DFT results

Formula & Space group & System & Method & Result & experiment \\
\hline
SnSi$_8$C & R3m & under 9 GPa & r²SCAN & a 3.668 Å; lattice parameter c 45.94 Å; D$_{calc}$ 3.307 g/cc; average nearest-neighbour interatomic distance 2.191 Å; distance from silicon to the closest atom in its first coordination shell 1.858 Å; longest Si bond length in the first coordination shell 2.493 Å & - \\
Ca$_4$PdO$_6$ & R-3c & - & GGA-PBEsol & a 9.235 Å; lattice parameter c 11.15 Å; D$_{calc}$ 4.390 g/cc; average nearest-neighbour interatomic distance 2.148 Å & - \\
melilite-type Sr$_2$MnGe$_2$OS$_6$ & - & NM calculation & r²SCAN & a 9.391 Å; lattice parameter c 6.144 Å; D$_{calc}$ 3.578 g/cc; average nearest-neighbour interatomic distance 2.207 Å & Sr2MnGe2OS6 (tetragonal, P-421m): a = 9.521 Å, density = 3.45 g/cm³ (calculated from lattice parameters, X-ray) \\
Cd$_4$SSe$_2$Te & P-4m2 & [001] axis strained uniaxially by +1% & HSE & a 4.368 Å; lattice parameter c 12.42 Å; D$_{calc}$ 5.377 g/cc; average nearest-neighbour interatomic distance 2.654 Å; distance from cadmium to the closest atom in its first coordination shell 2.584 Å; longest Cd bond length in the first coordination shell 2.806 Å & - \\